CdAl (P-3m1, No. 164), 4 + 4 superlattice by MS0 → calculated bandgap 0.00 eV
Hg2MgTe3 (Imm2, No. 44) by mBJ → calculated bandgap 0.95 eV
GaPS2Se2 (C2, No. 5), on the lattice of InPS2Se2 by N12 → calculated bandgap 2.14 eV
PbCdSn2Se4 (P2/m), +0.75% uniaxial strain along [100] by LDA → calculated bandgap 0.00 eV